DFT results

## GaN(0001), with NH2 on three in four of the top Ga atoms and NH3 on the rest, after adsorbing 7.6 HCl per nm², 1.05 nm² cell
HSE06//r²SCAN+rVV10 results
remark: a rebuilt layer, which a real surface needn't reach; the polar slab has an unscreened field
shift of the vacuum level from the unmodified surface (against the potential deep in the slab): 0.56 eV